First-principles data

Crystal & Symmetry & Functional & Remark & Total magnetic moment per atom [μB per atom] \\
\hline
Mn9As3Te4 & I-4m2 & r2SCAN & the magnetic order is undecided & 0.31 \\